Calculated properties

When Sn substituting for Pb (site 2 of 2) in Pb4CdTe5 in C2/m, No. 12 (substitution level 1/12) is calculated with HSE06 hybrid DFT, the calculated largest energy gap near the Fermi level is 0.710 eV and the calculated energy gap between occupied and unoccupied states is 0.710 eV.